With r²SCAN, we obtain for orthorhombic Y2HfTi3Ir4 (#21) (under uniaxial strain of -0.8% in the [100] direction) a theoretical band gap of 0.0 eV. With mBJ, we obtain for MgZnS2 (I-42d) (+3% uniaxial strain along [110], other dimensions held) a theoretical band gap of 4.1 eV.